RPBE on rescaled r²SCAN geometries run on additional N atom in a-Ti35Si22N43, average over simulation cells, zero-point energy not included (remark: not checked against measurements; a most stable site has a host atom moved to another place, and a lower one may have been missed; a learned potential made the glass) finished: energy of solution per solute atom at the most favorable site with respect to gas-phase N2 = -1.38 eV